Q: What does r2SCAN+rVV10 give for the band of the bend of OH bonded to Hf and Si (mixed with the Si-O stretch of O bonded to Hf and Si; 2 modes per cell) at the reacting site after the step O-HfI3* + NH3 → O-HfI2(NH2)* + HI (earlier: HfI4 binds at O-H and loses I as HI) on hydroxylated α-cristobalite SiO$_{2}$(101) (single silanols, 4.9 OH/nm²) (cell area 1.6 nm²) (remark: such values missed their lab check in r2SCAN+rVV10; the product may have lower forms)?
A: The harmonic vibrational frequency (intensity-weighted average) is 1039 1/cm and the harmonic wavenumber ν̃ of the deuterated analogue (D instead of H) is 962 1/cm.